First-principles data

According to r2SCAN, by a search for non-collinear orders, TbReCo in Imma (remark: 4f moments left out) has a net magnetic moment (non-collinear calculation) of 0.00 μB per formula unit.